a mean-field microkinetic model on rev-vdW-DF2 (worse than guessing on published processes) run on Ni-on-Ni(111) thermal ALD (pulse sequence: Ni(acac)2, O3, H2), doses: 10 Pa for 2 s then 100 Pa for 10 s then 100 Pa for 10 s, with 5 s purges, acac: acetylacetonate (remark: this model missed its lab check; may miss an oxide, with no Hubbard U; the model has no sink for the precursor's carbon, so any that stays limits growth; no sign that the precursor is stable; the precursor may go on decomposing, so the real window may end far lower; the film may be impure) finished: upper temperature limit of the ALD window (scanned from 50 to 400 °C) = 400 °C